When the reaction WF6 → WF5* + F* (opening one of the surface's Si-N bonds) on amorphous Si₃N₄ with surface densities of 4.3 NH₂ and 4.3 NH per nm² (surface cell area 1.16 nm²) is calculated with r2SCAN+rVV10 (remark: its edge-sharing tetrahedra may be unusually reactive; one patch of a glass that a learned potential made; the slab has a lower form), the length of the new W-N bond in the product is 1.89 Å and the length of the new F-Si bond in the product is 1.60 Å.